{"formula": "five-coordinate site of α-AlF₃(011̄2)", "case": "reaction Al(dmae)* + 2 F* → Al vacancy + AlF2(dmae)(g) (dmae = 2-dimethylaminoethoxide) at a top Al atom (originally bonded to 5 F), 1.92 nm^2 surface supercell", "xc": "RPBE//r2SCAN+rVV10", "remark": "not checked against measurements", "desorption energy (E_des) of the etch product [eV]": 2.19}
{"formula": "amorphous HfOF2", "case": "reaction Hf(NMe2)* + 3 F* → Hf vacancy + HfF3(NMe2)(g) at a top Hf atom (originally bonded to 6 F), 1.39 nm² cell", "xc": "ωB97M-V//r2SCAN+rVV10", "remark": "not checked against measurements; one site of one small amorphous model", "desorption energy (E_des) of the etch product [eV]": 3.42}
{"formula": "fluorinated rutile SnO2(110), with 9.3 F per nm²", "case": "reaction Sn(NH2)4* → Sn vacancy + Sn(NH2)4(g) at a top Sn atom (originally bonded to 5 O and 1 F), 1.29 nm² cell", "xc": "ωB97M-V//r2SCAN+rVV10", "remark": "not checked against measurements; a state is an ion pair, not a neutral adsorbed molecule; a state may be metastable; sensitive to the slab's thickness", "desorption energy (E_des) of the etch product [eV]": 4.10}
{"formula": "fluorinated monoclinic ZrO2(-111), with 18.0 F per nm²", "case": "reaction Zr(OiPr)* + 3 F* → Zr vacancy + ZrF3(OiPr)(g) at a top Zr atom (originally bonded to 6 F; already out on the surface, 6.4 Å from its lattice site), in a rebuilt form of the surface, 1.33 nm² cell", "xc": "rev-vdW-DF2//r2SCAN+rVV10", "remark": "not checked against measurements; includes a rearrangement of the surface; the surface has many rebuilt forms, and lower ones may exist; the surface is metastable, as it has a lower form", "desorption energy (E_des) of the etch product [eV]": 1.92}
{"formula": "fluorinated bixbyite Y₂O₃(111) with 3.1 F/nm²", "case": "reaction Y(py)* + 3 F* → Y vacancy + YF3(py)(g) (py = pyridine) at a top Y atom (originally bonded to 3 O and 3 F), 1.94 nm^2 surface supercell", "xc": "rev-vdW-DF2//r2SCAN+rVV10", "remark": "not checked against measurements; a state may be metastable", "desorption energy (E_des) of the etch product [eV]": 7.04}
{"formula": "amorphous-state GaF₃", "case": "reaction Ga(C2H5)* + 2 F* → Ga vacancy + GaF2(C2H5)(g) at a top Ga atom (originally bonded to 5 F), 1.39 nm^2 surface supercell", "xc": "rev-vdW-DF2//r2SCAN+rVV10", "remark": "not checked against measurements; one site of one small amorphous model", "desorption energy (E_des) of the etch product [eV]": 2.76}
{"formula": "(110) surface of NiF₂", "case": "reaction Ni(NMe2)2* → Ni vacancy + Ni(NMe2)2(g) at a top Ni atom (originally bonded to 5 F), 1.20 nm^2 surface supercell", "xc": "rev-vdW-DF2//r2SCAN+rVV10", "remark": "not checked against measurements; its electronic state is in doubt", "desorption energy (E_des) of the etch product [eV]": 2.16}
{"formula": "six-coordinated surface site of ScF₃(100)", "case": "reaction Sc(OCH3)2* + F* → Sc vacancy + ScF(OCH3)2(g) at a top Sc atom (originally bonded to 6 F), 1.62 nm^2 surface supercell", "xc": "RPBE//r2SCAN+rVV10", "remark": "not checked against measurements; includes a rearrangement of the surface; the vacancy's form may be peculiar to r2SCAN+rVV10", "desorption energy (E_des) of the etch product [eV]": 3.87}
{"formula": "β-phase ZrF₄(100)", "case": "reaction Zr(en)* + 4 F* → Zr vacancy + ZrF4(en)(g) (en = ethylenediamine) at a top Zr atom (originally bonded to 6 F), 1.54 nm^2 surface supercell", "xc": "rev-vdW-DF2//r2SCAN+rVV10", "remark": "not checked against measurements", "desorption energy (E_des) of the etch product [eV]": 3.33}
{"formula": "CoCl₂(101̄4) + 1 CoCl₂ unit", "case": "reaction CoBr* + Cl* → CoClBr(g) at the added Co atom (originally bonded to 4 Cl), 1.49 nm^2 surface supercell", "xc": "r2SCAN+rVV10", "remark": "not checked against measurements", "desorption energy (E_des) of the etch product [eV]": 1.42}
{"formula": "fluorinated α-Al₂O₃(0001) with 10.2 F/nm²", "case": "reaction Al(CH3COO)3* → Al vacancy + Al(CH3COO)3(g) at a top Al atom (originally bonded to 3 F and 3 O), rebuilt surface, 1.37 nm² simulation cell", "xc": "HSE06-D3(BJ)//r2SCAN+rVV10", "remark": "not checked against measurements; the surface has many rebuilt forms, and lower ones may exist", "desorption energy (E_des) of the etch product [eV]": 6.07}
{"formula": "α-PdCl₂(110) surface", "case": "reaction PdBr2* → Pd vacancy + PdBr2(g) at a top Pd atom (originally bonded to 4 Cl), 1.55 nm^2 surface supercell", "xc": "rev-vdW-DF2//r2SCAN+rVV10", "remark": "not checked against measurements; another spin state is close in energy", "desorption energy (E_des) of the etch product [eV]": 4.58}
{"formula": "(111) surface of SrF₂", "case": "reaction SrBr2* → Sr vacancy + SrBr2(g) at a top Sr atom (originally bonded to 7 F), 1.29 nm^2 surface supercell", "xc": "RPBE//r2SCAN+rVV10", "remark": "not checked against measurements; a state may be metastable", "desorption energy (E_des) of the etch product [eV]": 4.41}